Computed values

HSE06-D3(BJ)//r2SCAN+rVV10 gives the etch step (*O)2Si(OH)2 + H2O(g) → (*O)Si(OH)3 + *OH (H2O breaking the Si-O back bond, with a neighbouring group of the surface as the proton's relay; once the site has reacted with 1 H2O) on a-SiO2 slab carrying 1.4 free OH per nm² of surface (at the Si that starts bonded to O at 1.61, O at 1.63, O at 1.63 and O at 1.64 Å, whose 1.63 Å bond breaks, 1.45 nm² cell) (remark: r2SCAN+rVV10 missed its lab check on barriers; a higher saddle may lie on the way; one patch of a glass that a learned potential made; one site of one small amorphous model; other bonds change too; the saddle covers only a later part of the step; the saddle covers only part of the step; the surface is metastable, as it has a lower form) an activation barrier in the backward direction from an intermediate of 1.15 eV.